DFT results

## SnCeO₄ (space group P4/nmm), 2/2 SL
LDA results
effective mass of electrons: 0.30 m_0